First-principles data

We ran r2SCAN+rVV10 on tetragonal InCsSe2 (space group I-4m2) (remark: the crystal is unstable) and found that its reaction energy for loss of selenium as a solid is 1.42 eV/atom.

When hexagonal NbAgSe2 (space group P63mc) is calculated with r2SCAN+rVV10 (remark: the crystal is unstable), the reaction energy for loss of selenium as a solid is 0.11 eV/atom.